First-principles data

We ran transition-state theory on rev-vdW-DF2//r2SCAN+rVV10 on tricarbonyl(trimethylenemethane)ruthenium adsorbed on a full inhibitor layer of pyrrole (bound by pyrrole → C4H4N* + ½ H2; 3.9 per nm²), less one molecule per cell, on clean (100)-oriented TiN surface (at a gas pressure of 10 Pa, in a 1.78 nm² simulation cell) (remark: not checked against measurements; the inhibitors move aside, over an unknown barrier; with estimated vibrations) and found that its common logarithm of the fraction of sites occupied by the intact molecule at equilibrium at 250 °C, disregarding reactions is -5.3. When MoO2Cl2 adsorbed on a full inhibitor layer of aniline (bound by aniline + OH* → C6H6N* + H2O; 2.7 per nm²), less one molecule per cell, on amorphous TiO2 with 4.1 OH per nm² (1.46 nm² cell, gas at 10 Pa) is calculated with transition-state theory on rev-vdW-DF2//r2SCAN+rVV10 (remark: not checked against measurements; one patch of a glass that a learned potential made; with estimated vibrations), the common logarithm of the fraction of sites occupied by the intact molecule at equilibrium at 400 °C, disregarding reactions is -4.9. We ran transition-state theory on ωB97M-V//r2SCAN+rVV10 on Hf(NO3)4 adsorbed on a full inhibitor layer of acetylacetone (enol) (bound by Hacac + NH2* → C5H7O2* + NH3; 3.4 per nm²) on a-Si₃N₄ with 4.3 NH₂/nm² and 4.3 NH/nm² (at a gas pressure of 10 Pa, in a 1.16 nm² simulation cell) (remark: not checked against measurements; one patch of a glass that a learned potential made; the slab has a lower form; with estimated vibrations) and found that its common logarithm of the fraction of sites occupied by the intact molecule at equilibrium at 250 °C, disregarding reactions is -1.8. We ran transition-state theory on HSE06-D3(BJ)//r2SCAN+rVV10 on bis(ethylbenzene)molybdenum adsorbed on a full inhibitor layer of (dimethylamino)trimethylsilane (bound by SiMe3(NMe2) + H* → SiC3H9* + C2H7N; 2.8 per nm²), less one molecule per cell, on amorphous SiO₂ with 4.1 OH/nm² (at a gas pressure of 10 Pa, in a 1.45 nm² simulation cell) (remark: not checked against measurements; one patch of a glass that a learned potential made; the slab has a lower form; with estimated vibrations) and found that its common logarithm of the fraction of sites occupied by the intact molecule at equilibrium at 250 °C, disregarding reactions is -6.4. When bis(cyclopentadienyl)ruthenium adsorbed on a full inhibitor layer of (dimethylamino)trimethylsilane (bound by SiMe3(NMe2) → SiC5H14N* + ½ H2; 1.9 per nm²), less one molecule per cell, on clean (0001) surface of ruthenium (at a gas pressure of 10 Pa, in a 1.57 nm² simulation cell) is calculated with transition-state theory on r2SCAN+rVV10 (remark: not checked against measurements; with estimated vibrations), the common logarithm of the fraction of sites occupied by the intact molecule at equilibrium at 250 °C, disregarding reactions is -2.3. When H2O adsorbed on a full inhibitor layer of butanethiol (bound by BuSH + OH* → C4H9S* + H2O; 3.3 per nm²) on amorphous HfO₂ with 6.7 OH/nm² (at a gas pressure of 10 Pa, in a 1.19 nm² simulation cell) is calculated with transition-state theory on ωB97M-V//r2SCAN+rVV10 (remark: r2SCAN+rVV10 missed its lab check on layers' densities and losses; one patch of a glass that a learned potential made), the common logarithm of the fraction of sites occupied by the intact molecule at equilibrium at 250 °C, disregarding reactions is -5.9. We ran transition-state theory on HSE06-D3(BJ)//r2SCAN+rVV10 on MoCl5 adsorbed on a full inhibitor layer of butyl(dimethylamino)dimethylsilane (bound by SiMe2(nBu)(NMe2) + H* → SiC6H15* + C2H7N; 2.7 per nm²), less one molecule per cell, on amorphous Al₂O₃ with 7.2 OH/nm² (at a gas pressure of 10 Pa, in a 1.11 nm² simulation cell) (remark: not checked against measurements; one patch of a glass that a learned potential made; the reference layer relaxed to a lower form; the slab has a lower form; with estimated vibrations) and found that its common logarithm of the fraction of sites occupied by the intact molecule at equilibrium at 400 °C, disregarding reactions is -4.6. We ran transition-state theory on HSE06-D3(BJ)//r2SCAN+rVV10 on MoCl5 adsorbed on a full inhibitor layer of acetylacetone (enol) (bound by Hacac + OH* → C5H7O2* + H2O; 3.1 per nm²), less one molecule per cell, on amorphous Ta₂O₅ with 4.7 OH/nm² (at a gas pressure of 10 Pa, in a 1.27 nm² simulation cell) (remark: not checked against measurements; one patch of a glass that a learned potential made; the slab has a lower form; with estimated vibrations) and found that its common logarithm of the fraction of sites occupied by the intact molecule at equilibrium at 400 °C, disregarding reactions is -1.7. We ran transition-state theory on r2SCAN+rVV10 on H2 adsorbed on clean (111) surface of iridium (at a gas pressure of 10 Pa, in a 1.02 nm² simulation cell) and found that its common logarithm of the fraction of sites occupied by the intact molecule at equilibrium at 250 °C, disregarding reactions is -6.1. We ran transition-state theory on rev-vdW-DF2//r2SCAN+rVV10 on tricarbonyl(trimethylenemethane)ruthenium adsorbed on a full inhibitor layer of butanal (bound by butanal → C4H7O* + ½ H2; 4.0 per nm²) on clean (110) surface of tungsten (at a gas pressure of 10 Pa, in a 1.48 nm² simulation cell) (remark: not checked against measurements; with estimated vibrations) and found that its common logarithm of the fraction of sites occupied by the intact molecule at equilibrium at 250 °C, disregarding reactions is -11.4. When MoOF4 adsorbed on a full inhibitor layer of aniline (bound by aniline → C6H6N* + ½ H2; 2.6 per nm²), less one molecule per cell, on clean (110) surface of molybdenum (at a gas pressure of 10 Pa, in a 1.54 nm² simulation cell) is calculated with transition-state theory on rev-vdW-DF2//r2SCAN+rVV10 (remark: not checked against measurements; with estimated vibrations), the common logarithm of the fraction of sites occupied by the intact molecule at equilibrium at 400 °C, disregarding reactions is 0.0. We ran transition-state theory on rev-vdW-DF2//r2SCAN+rVV10 on bis(cyclopentadienyl)dihydridomolybdenum adsorbed on clean (111) surface of copper (at a gas pressure of 10 Pa, in a 0.88 nm² simulation cell) (remark: this method missed its lab check on desorption) and found that its common logarithm of the fraction of sites occupied by the intact molecule at equilibrium at 250 °C, disregarding reactions is -2.9.